DFT results

FeCsF$_4$ (Pbcm, orthorhombic), substitutional cobalt on the iron site, Co doping level: 25% by PBEsol (remark: not the ground state; doubtful: the moment doesn't fit the electron count, so bands are partly filled on this k-mesh) => M$_{tot}$ per cell 18.65 Bohr magnetons, highest spin magnetic moment among all atomic sites 3.968 Bohr magnetons
BaP$_2$O$_4$H$_4$ (Ccce, orthorhombic), substitutional chlorine on the oxygen site, 1-in-16 replacement by LDA => M$_{tot}$ per cell 1 Bohr magnetons, highest spin magnetic moment among all atomic sites 0.265 Bohr magnetons
TlCuHfS3 (Cmcm), Br substituting for S (3-fold site), 1 in 18 by SCAN+rVV10 (remark: doubtful) => M$_{tot}$ per cell 0.332 Bohr magnetons, highest spin magnetic moment among all atomic sites 0.070 Bohr magnetons
Ba2Lu2O5 (Ima2), neutral Li interstitial, 36-atom cell by r²SCAN+D3(BJ) => M$_{tot}$ per cell 1 Bohr magnetons, highest spin magnetic moment among all atomic sites 0.024 Bohr magnetons
Rb2NaScBr6 (I4/m), neutral H interstitial, 30-atom cell by r²SCAN+rVV10 => M$_{tot}$ per cell 1 Bohr magnetons, highest spin magnetic moment among all atomic sites 0.736 Bohr magnetons
Ga$_2$GeO$_5$ (Pnnm, orthorhombic), substitutional phosphorus on the oxygen site (site 2 of 4), 1-in-20 replacement by PBEsol+SOC => M$_{tot}$ per cell 1 Bohr magnetons, highest spin magnetic moment among all atomic sites 0.309 Bohr magnetons, largest magnitude of the atomic orbital moment μ$_L$ 0.000 Bohr magnetons
stannite SnCdAg$_2$Se$_4$, substitutional bismuth on the selenium site, 1-in-20 replacement by PBEsol (remark: doubtful: the moment doesn't fit the electron count, so bands are partly filled on this k-mesh) => M$_{tot}$ per cell 0.750 Bohr magnetons, highest spin magnetic moment among all atomic sites 0.183 Bohr magnetons
Ni$_2$BaP$_2$O$_8$ (R$\bar{3}$, rhombohedral), substitutional tin on the phosphorus site, 1-in-8 replacement by PBEsol (remark: not the ground state; doubtful) => M$_{tot}$ per cell 15 Bohr magnetons
ZrFeBr$_6$ (C2/m, monoclinic), substitutional sulfur on the bromine site (site 2 of 2), 1-in-24 replacement by TASK => M$_{tot}$ per cell 1 Bohr magnetons
AuCrSe$_4$ (P2/m, monoclinic), neutral antisite gold on the selenium sublattice (next to 2 Cr and 1 Se), supercell of 24 atoms by r²SCAN+rVV10 (remark: doubtful: the moment doesn't fit the electron count, so bands are partly filled on this k-mesh) => M$_{tot}$ per cell 0.733 Bohr magnetons, highest spin magnetic moment among all atomic sites 3.140 Bohr magnetons
lithium niobite (NbLiO$_2$), substitutional manganese on the niobium site, 1-in-8 replacement by r²SCAN+rVV10 => M$_{tot}$ per cell 2 Bohr magnetons, highest spin magnetic moment among all atomic sites 3.611 Bohr magnetons
Ba3Al2Sn3 (P21/m), neutral Ba vacancy (12-fold site), 32-atom cell by r²SCAN+D3(BJ) => M$_{tot}$ per cell 0.000 Bohr magnetons, highest spin magnetic moment among all atomic sites 0.013 Bohr magnetons
BiB2O4F (P32), Zn substituting for B (next to 1 F and 3 O), 1 in 6 by AM05 => M$_{tot}$ per cell 1 Bohr magnetons, highest spin magnetic moment among all atomic sites 0.472 Bohr magnetons
Zn$_5$CdS$_5$Se (Cm, monoclinic), substitutional arsenic on the sulfur site (site 1 of 5), 1-in-15 replacement by HSE06 (remark: doubtful) => M$_{tot}$ per cell 0.000 Bohr magnetons, highest spin magnetic moment among all atomic sites 0.000 Bohr magnetons
CoSrGe$_2$ (R$\bar{3}$m, rhombohedral), neutral vacant cobalt site, supercell of 32 atoms by r²SCAN (remark: doubtful) => M$_{tot}$ per cell 6.033 Bohr magnetons
CoRh$_2$W (Ama2, orthorhombic), neutral antisite cobalt on the tungsten sublattice, supercell of 32 atoms by HSE06 (remark: doubtful) => M$_{tot}$ per cell 14.93 Bohr magnetons
Sb$_4$Te$_3$ (R$\bar{3}$m, rhombohedral), substitutional tantalum on the antimony site (6-fold site), 1-in-16 replacement by LDA (remark: doubtful: the moment doesn't fit the electron count, so bands are partly filled on this k-mesh) => M$_{tot}$ per cell 1.341 Bohr magnetons, highest spin magnetic moment among all atomic sites 0.627 Bohr magnetons
Zn$_4$Cd$_3$O$_7$ (Cm, monoclinic), neutral vacant cadmium site (site 1 of 3), supercell of 28 atoms by PBEsol (remark: doubtful: the moment doesn't fit the electron count, so bands are partly filled on this k-mesh) => M$_{tot}$ per cell 1.75 Bohr magnetons, highest spin magnetic moment among all atomic sites 0.307 Bohr magnetons
MoTl$_2$O$_4$ (C2, monoclinic), substitutional vanadium on the molybdenum site, 1-in-4 replacement by AM05 => M$_{tot}$ per cell 0.999 Bohr magnetons, highest spin magnetic moment among all atomic sites 0.305 Bohr magnetons
LiCa4B3N6 (Im-3m), neutral H interstitial, 28-atom cell by r²SCAN+D3(BJ) => M$_{tot}$ per cell 1 Bohr magnetons, highest spin magnetic moment among all atomic sites 0.154 Bohr magnetons
In$_2$ZnSiO$_6$ (R$\bar{3}$, rhombohedral), substitutional iron on the silicon site, 1-in-4 replacement by PBEsol => M$_{tot}$ per cell 2 Bohr magnetons, highest spin magnetic moment among all atomic sites 1.716 Bohr magnetons
La$_2$OS$_2$ (Ibam, orthorhombic), substitutional nitrogen on the oxygen site, 1-in-6 replacement by r²SCAN => M$_{tot}$ per cell 1 Bohr magnetons, highest spin magnetic moment among all atomic sites 0.606 Bohr magnetons
WSrO$_4$ (C2/c, monoclinic), substitutional cobalt on the tungsten site, 1-in-4 replacement by PBEsol+SOC => M$_{tot}$ per cell 1.005 Bohr magnetons, highest spin magnetic moment among all atomic sites 0.489 Bohr magnetons, largest magnitude of the atomic orbital moment μ$_L$ 0.011 Bohr magnetons
TaInO$_4$ (Cmmm, orthorhombic), neutral vacant tantalum site, supercell of 24 atoms by PBEsol => M$_{tot}$ per cell 5 Bohr magnetons, highest spin magnetic moment among all atomic sites 0.910 Bohr magnetons